Computed values

rhombohedral Nb3MoS8 (space group R3m) was studied in rVV10, where its atomic volume equals 19.6 A^3/atom.
monoclinic Mg2LaTaO6 (space group C2/m) was studied in r2SCAN+D3(BJ), where its electron effective mass m* equals 0.62 m0.
Li3BaSr2P3 (space group R32) was studied in DFT (PBEsol) (remark: doubtful), where its relative permittivity εr (electronic contribution, averaged over directions) equals 9.014 and its isotropically averaged refractive index n(λ → ∞) equals 3.002.
tetragonal YCr2SiP (space group I4mm) was studied in HSE06 hybrid DFT (remark: not the ground state), where its total magnetic moment per atom equals 1.33 μ_B/atom.
Within DFT (PBEsol), Ga7AlAs7P (space group R3m) (remark: without LO-TO splitting) is found to have a top zone-centre optical mode of 375 cm⁻¹.
trigonal TiSnPtSe6 (space group P3m1) was studied in rVV10, where its near-Fermi-level density of states (DOS, window half-width ≈ 0.2 eV) equals 0.263 states/eV per atom.
Within DFT (PBEsol), rhombohedral ThNF (space group R-3m) (+2.25% equibiaxial strain in (0001)) (remark: without LO-TO splitting) is found to have a top zone-centre optical mode of 569 cm⁻¹.
Within r2SCAN meta-GGA, Li2AuCu3 (space group P4/mmm) is found to have a ΔEf of 0.00 eV atom⁻¹.
LaYSn2 (space group P4/mmm) (on the lattice of LaYAl2) was studied in r2SCAN meta-GGA, where its resistivity–mean free path product in the basal plane equals 11.49 10⁻¹⁶ Ω m² and its bulk resistivity × MFP, c direction equals 12.71 10⁻¹⁶ Ω m².
trigonal In2AlN3 (space group P-3m1) was studied in GLLB-SC, where its computed minimum vertical band gap equals 2.104 eV.
tetragonal VRuSi (space group I4mm) was studied in HISS, where its near-Fermi-level density of states (DOS, window half-width ≈ 0.2 eV) equals 0.462 states/eV per atom and its average electron speed at the Fermi level equals 4.541 10⁵ m/s.
Within DFT (PBEsol), cubic Ra2YPO6 (space group Fm-3m) is found to have a polycrystalline shear modulus in the Voigt-Reuss-Hill approximation of 90.46 GPa, an E_VRH of 228.1 GPa, a Hill-averaged Poisson ratio of 0.261, an aggregate compressional wave velocity VP of 5.772 km s⁻¹ and a transverse acoustic velocity vT in polycrystalline form of 3.284 km s⁻¹.